## Mg2SSe2Zn (Cmc21)
HSE06 results
net magnetization: 0.00 μ_B/atom

## Be2Cu (I4/mmm)
r2SCAN results
net magnetization: 0.00 μ_B/atom

## Ge2Os2Y (I4/mmm)
r2SCAN results
net magnetization: 0.00 μ_B/atom

## B2Ba3FLiO11Ta2 (Amm2)
r2SCAN results
net magnetization: 0.00 μ_B/atom

## Ir4NiOsSb6Ta3Y3 (Pmm2)
r2SCAN results
net magnetization: 0.00 μ_B/atom

## AlLiSiTe4 (Pm)
r2SCAN results
net magnetization: 0.00 μ_B/atom

## Cd2IP (I-42d)
r2SCAN+rVV10 results
net magnetization: 0.00 μ_B/atom

## HgC6 (P6/mmm)
r2SCAN+rVV10 results
net magnetization: 0.00 μ_B/atom

## Au4Bi2Pd3Te6 (P-3m1)
r2SCAN results
net magnetization: 0.00 μ_B/atom

## LiRuSiV (F-43m)
r2SCAN results
net magnetization: 0.00 μ_B/atom

## KGeAs (P63mc)
r2SCAN+rVV10 results
net magnetization: 0.00 μ_B/atom

## Fe9Ga2Ge3Te8 (P-6m2)
r2SCAN results
remark: the magnetic order is undecided
net magnetization: 0.97 μ_B/atom

## Co3Ir (Pm-3m)
r2SCAN results
net magnetization: 1.75 μ_B/atom

## O2Sm2Te (I4/mmm)
r2SCAN+rVV10 results
remark: 4f moments left out
net magnetization: 0.00 μ_B/atom

## Li3TlF6 (Pna21)
r2SCAN+rVV10 results
net magnetization: 0.00 μ_B/atom

## TaPtAl (F-43m)
HSE06 results
net magnetization: 0.00 μ_B/atom

## AlPo6Y3 (Cmc21)
HSEsol results
net magnetization: 0.00 μ_B/atom

## ordered Ta1.5Nb0.5MoCN2 (P3m1)
r2SCAN results
net magnetization: 0.00 μ_B/atom

## Bi12Br4LaSr15 (Im-3m)
r2SCAN+rVV10 results
net magnetization: 0.00 μ_B/atom

## Ir4Li5Rh (P-6m2)
r2SCAN+rVV10 results
remark: the magnetic order is undecided
net magnetization: 0.03 μ_B/atom

## Al10Ga4ZnZr (P4/mmm)
r2SCAN results
net magnetization: 0.00 μ_B/atom

## K4Ge4TaNb3O20 (P21)
r2SCAN results
net magnetization: 0.00 μ_B/atom

## Ba9Cd4Sb8Te (Pmc21)
r2SCAN+rVV10 results
net magnetization: 0.00 μ_B/atom

## InGa2N3 (Cmc21)
HSE06 results
net magnetization: 0.00 μ_B/atom